Simulation summary

ωB97X-D3(BJ) run on gaseous quartet Rh(C2H5)F5 (remark: a species has a lower, rearranged form; a species is a high-lying quartet, not what would really form) finished: μ_tot = 7.26 D
HSE06 run on monoclinic hafnium(IV) oxide, complex of N incorporated on the O sublattice and N incorporated on the O sublattice (N_O–N_O), 3-fold Hf-coordinated O site (mean distance 2.08 Å) and 3-fold Hf-coordinated O site (mean distance 2.08 Å), total magnetic moment 1 μB for q = +1 and 0 μB for q = 0 (remark: it has rearranged away from the named sites; one charge is never the lowest (negative U); the host also self-traps holes; such barriers missed their lab check, and real ones can be far lower) finished: Eb (Marcus), hole capture, q = 0 = 0.46 eV
optB86b-vdW on r²SCAN geometries run on molybdenum monocarbide (MoC) (P-6m2, no. 187), vacancy-assisted Ir migration, substitutional on the C site, paired with a C vacancy, chemical potentials limited by the elemental phases or spontaneous vacancy formation, competing compounds neglected (remark: the same calculation in r2SCAN missed its lab check; may not be converged with the cell's size; an upper bound; diffusion in real samples may be far faster) finished: activation energy for diffusion including vacancy formation in the molybdenum-rich limit = 3.58 eV, activation energy for diffusion including vacancy formation in the carbon-rich limit = 4.03 eV
CCSD(T)//ωB97X-D3(BJ) run on gas-phase dissociative electron attachment e⁻ + CuCl(thf) → Cu(thf) + Cl⁻, thf: tetrahydrofuran (remark: not checked against measurements) finished: thermochemical onset at 0 K = 1.46 eV
r²SCAN-D4//ωB97X-D3(BJ) run on gas-phase dissociative electron attachment e⁻ + BCpMe2 → BCpMe⁻ + CH3 (remark: not checked against measurements) finished: thermochemical onset at 0 K = 2.79 eV
r²SCAN on r²SCAN+rVV10 geometries run on hydroxylated monoclinic ZrO2(-111) surface (4.5 bridging OH/nm²), surface Zr atom (bonded to 6 O, and to F of the adsorbate; 1.6 Å below the adsorbate-free surface's top heavy atom; one of 2 alike) beside intact adsorbed HfF4, at a coverage of 0.75/nm² (remark: a bond of the surface opens) finished: ground-state Bader charge of Zr = 2.67 e, atoms-in-molecules (AIM) charge on Zr with the core vacancy present and its charge counted = 2.73 e, initial-state Zr 3d5/2 CLS range over like atoms (max − min) = 0.27 eV
rev-vdW-DF2 run on reaction 22 TiSi(s) + Ti(C6H6)2(g) → 11 TiSi2(s) + 12 TiC(s) + 6 H2(g) (remark: this method missed its lab check, putting depositions too far uphill) finished: electronic contribution to the reaction energy = -7.41 eV, ΔrG at 200 °C, pi = 1 bar for every gas = -11.70 eV, ΔrG at 300 °C, pi = 1 bar for every gas = -12.28 eV, ΔrG at 400 °C, pi = 1 bar for every gas = -12.86 eV
PBE0-D3(BJ)/SMD//B3LYP-D4 run on oxidation of the Si-Si bond of SiH(OH)2-SiH3 (Si cluster model) by peracetic acid(aq) with HF(aq), 3 additional explicit water molecules, 1 M preassociated etchant, stepwise oxidation (remark: this method missed its lab check; in ωB97M-V/SMD it lies below a neighboring minimum, so is no barrier from that side) finished: G(TS1) − G(separated reactants) for Si–O bond formation with H transfer at 25 °C = 59.3 kJ/mol, free energy of the hydrogen-transfer transition state TS2 with respect to the isolated reactants at 25 °C = 53.2 kJ/mol
HSE06 on r²SCAN geometries run on amorphous In-Ga oxide (In:Ga = 3:1), O atom (bonded to 4 In at 2.10 to 2.38 Å), defect-free, quenched sample 5 (remark: such values missed their lab check; a learned potential made the glass) finished: nuclear quadrupole coupling constant C_Q of ¹⁷O = -3.21 MHz
PBEsol run on amorphous SiO2 slab bearing 4.1 OH per square nanometer of surface, band of the symmetric C-H stretch of CH3 bonded to C (one mode per cell) at the reacting site before the step O-H* + O-Ru(EtCp)* → (O)2Ru* + EtCpH (earlier: Ru(EtCp)(dmpd) binds at O-H and loses dmpd as Hdmpd; dmpd = 2,4-dimethylpentadienyl), A_cell = 1.5 nm² (remark: not checked against measurements; one small patch, and a learned potential made the glass) finished: infrared band strength per cell for out-of-plane polarisation = 6.7 km/mol
PBEsol on HSE06 geometries run on hexagonal La2O3 (P-3m1), Si on La's site, charge 0, spin 1/2, about Cs symmetry, nucleus: La with 7 O at 2.37 to 2.84 Å, 3.92 Å from the atom with the most spin (remark: hardly checked against measurements for such a metal; this charge is never the stable one; probably depends on the cell's size; the orbital term is left out, and may be large; the isotropic part lacks core polarization) finished: ¹³⁹La isotropic hyperfine coupling constant = -2.64 MHz, anisotropic ¹³⁹La hyperfine coupling constant b (A∥ = a + 2b) = 3.24 MHz
harmonic transition-state theory on rev-vdW-DF2 run on the reaction BH3* → BH2* + H* on Ru(0001) precovered with 6.9 Cl per nm², 1.02 nm² cell (remark: this method missed its lab check on clean surfaces' barriers; the saddle has no imaginary mode on a rigid slab; the saddle is mainly another motion than the bond's breaking) finished: log10 of the forward rate constant in s⁻¹ at 200 °C = 11.6, log10 of the forward rate constant in s⁻¹ at 300 °C = 11.8, log10 of the forward rate constant in s⁻¹ at 400 °C = 12.0, base-10 logarithm of the per-site reverse rate constant in s⁻¹ at 300 °C and unit coverages = 8.6
r²SCAN+rVV10//rev-vdW-DF2 run on elementary step Zn(C2H5)2* → Zn(C2H5)* + C2H5* on the Mo(110) surface precovered by acetylacetonate (2.3 per nm²), 1.75 nm² cell, acac: acetylacetonate (remark: the same calculation in rev-vdW-DF2 missed its lab check on clean surfaces' barriers; it may split as it lands; the layer has a lower arrangement that the search missed) finished: activation energy from the adsorbed reactant = 0.35 eV
transition-state theory with Eckart tunneling on PBE0-D3(BJ)//ωB97X-D3(BJ) run on SiHCl(CH3)2 + H2 → SiH2ClCH3 + CH4 (gas-phase protonolysis) (remark: the same calculation in ωB97M-V missed its lab check on rates) finished: log₁₀ of the second-order rate constant (cm³ molecule⁻¹ s⁻¹) in the infinite-pressure limit at 100 °C = -48.5, log₁₀ of the second-order rate constant (cm³ molecule⁻¹ s⁻¹) in the infinite-pressure limit at 200 °C = -41.0, log₁₀ of the second-order rate constant (cm³ molecule⁻¹ s⁻¹) in the infinite-pressure limit at 300 °C = -36.0, log₁₀ of the second-order rate constant (cm³ molecule⁻¹ s⁻¹) in the infinite-pressure limit at 400 °C = -32.5
ωB97M-V//r²SCAN+rVV10 run on bare SrO-terminated tetragonal SrTiO3(001), etch step SOCl2(g) → Cl (on 4 Sr) + SOCl (on 1 O and 3 Sr), with the surface's Ti-O, Sr-O, Sr-O and Sr-O parted (SOCl2 breaking its S-Cl bond), A = 1.21 nm² per surface cell (remark: not checked against measurements) finished: energy change from the separated reactants to the product = -5.25 eV
r2SCAN run on 4H-carborundum (P63mc, no. 186), complex of O incorporated on the C sublattice and a F interstitial (O_C–F_i), polytype 4H, total charge Q = 0, local symmetry Cs (remark: may depend on the cell's size and k-points) finished: average O–Si bond length over 2 bonds to the defect O = 1.629 Å, defect bond length d_F-Si (shortest) = 1.671 Å, total spin magnetic moment = 1 μ_B
HSE06 run on N vacancy near the interface of Si3N4 deposited on the polar faces of GaN, N-face (000-1) GaN/a-Si3N4 interface 2, site 3.7 Å into the Si3N4, bonded to 3 Si (remark: one site in one model; includes a wider rearrangement of the stack; not converged with the cell's size; this method missed its lab check) finished: defect transition level (+3/+2) above EV of GaN = 1.09 eV, distance below the GaN CBM of the Fermi level at which charge states +3 and +2 have equal formation energy = 2.12 eV, +3/+2 trap level above the valence band edge of amorphous Si3N4 = 0.70 eV, thermodynamic transition level (+3/+2), energy below the conduction band minimum of amorphous Si3N4 = 3.74 eV, defect transition level (+2/+1) above EV of GaN = 1.11 eV, distance below the GaN CBM of the Fermi level at which charge states +2 and +1 have equal formation energy = 2.10 eV
r²SCAN+rVV10//rev-vdW-DF2 run on Al(CH3)2 on the Al/Sc-terminated (111) surface of Al3Sc at an initial N(CH3)2 coverage of 4.3 nm⁻², lateral cell area: 1.16 nm² (remark: the same calculation in rev-vdW-DF2 missed its lab check on clean surfaces) finished: E_f [reference phases: Al(s), CH4(g), H2(g)] = 0.40 eV, ΔE_ads relative to the clean surface (positive = weaker adsorption) = 0.07 eV
HISS run on P vacancy near the pseudomorphic In0.5Ga0.5As/InP(001) interface, located in InP, interface 1 at a distance of 2.3 Å (remark: one site in one model; shallow levels aren't counted) finished: q(EF = E_VBM), In0.5Ga0.5As = 1 e, stable charge q at the In0.5Ga0.5As conduction-band edge Fermi level position = -1 e
HSE06 on r²SCAN geometries run on amorphous Ga-Zn oxide (Ga:Zn = 5:1), Ga atom (neighbours O at 1.87, 1.87, 1.91 and 1.97 Å; nearest metal Ga at 2.69 Å; 4.82 Å from the defect) at an O vacancy holding one H (charge 0; as H on metal; the missing O was bonded to 3 Ga; nearest metals Ga at 1.5 Å, Ga at 2.9 Å, Ga at 3.1 Å, Ga at 3.2 Å and Ga at 3.3 Å) (remark: not checked against measurements; a learned potential made the glass; this method's Ga and In couplings were 30 to 70% too small in two measured radicals; the isotropic part lacks core polarization; this form is never the stable one in HSE06) finished: ⁶⁹Ga Fermi-contact hyperfine constant = 656 MHz, smallest-magnitude principal value of the ⁶⁹Ga hyperfine tensor = 619 MHz, ⁶⁹Ga hyperfine principal value (intermediate in magnitude) = 624 MHz, ⁶⁹Ga hyperfine tensor eigenvalue of greatest magnitude = 725 MHz
DD-PBE0 on HSE06 geometries run on indium gallium zinc oxide (InGaZnO4) (P2/m, no. 10), complex of Li incorporated on the Zn sublattice and Mg incorporated on the Zn sublattice (Li_Zn–Mg_Zn), Ga and Zn ordered in rows, charge +1, spin 1, about Cs symmetry, nucleus: O with 1 Li at 1.92 Å and 3 In at 2.14 to 2.15 Å, 2.84 Å from the atom with the most spin finished: ¹⁷O Fermi contact term = -5.81 MHz, ¹⁷O dipolar hyperfine coupling T (A∥ = a_iso + 2T) = 3.11 MHz, ¹⁷O NQCC = 2.48 MHz, atomic spin population (Voronoi partitioning) = 0.067 electrons
rev-vdW-DF2//r²SCAN+rVV10 run on Ge(100)-(2×1), with one OH and one H on each dimer, and every OH on the same side of the row, etch step (*Ge)2(*GeH)Ge(OH) + HF(g) → (*Ge)2(*GeH)GeF + H2O(g) (HF replacing OH), at the Ge that starts bonded to O at 1.80, Ge at 2.44, Ge at 2.45 and Ge at 2.52 Å, whose 1.80 Å bond breaks, 1.28 nm² cell (remark: not checked against measurements) finished: reactant adsorption energy (negative if bound) = -0.80 eV, net energy change from isolated reactants to isolated products = -0.28 eV, relative energy of the adsorbed product state (separated reactants = 0) = -0.81 eV, energy required to desorb the volatile reaction product = 0.52 eV
LC-ωPBE-D3(BJ)/SMD//B3LYP-D4 run on aqueous reaction of HCl with Ti(OH)3-NH2 (a model cluster for the oxidised surface of titanium nitride) that breaks the Ti–N bond, microsolvated by 3 additional H2O, c(preassociated etchant) = 1 mol/L, entering ligand first adds to the metal center (remark: this method missed its lab check; the change with temperature is unreliable; the metal has fewer neighbors than in many solids, so may react far more easily than its film; the metal may hold too few waters; ωB97M-V's barriers on metals are below measured ones) finished: base-10 logarithm of the per-bond Eyring rate in s⁻¹ at 80 °C and a pre-associated etchant concentration of 1 mol L⁻¹ = 6.1
r²SCAN+rVV10 run on Cl-covered Si0.5Ge0.5(100) surface (2×1, 1 Cl on each dimer atom), etch step (*Si)GeCl3 → *SiCl + GeCl2(g) (GeCl2 leaving; once the site has reacted with 2 Cl2), at the Ge that starts bonded to Cl at 2.18, Cl at 2.18, Cl at 2.20, Cl at 2.77 and Si at 2.53 Å, whose 2.18 Å bond breaks, whose 2.53 Å bond breaks, 1.22 nm² cell (remark: includes the strain of a crowded layer; its k-points omit Γ, so the gap may be too wide; one random arrangement of the alloy) finished: theoretical band gap of the thin slab before the reaction step, including surface states = 1.53 eV, theoretical transition-state bandgap of the thin slab with surface states = 1.40 eV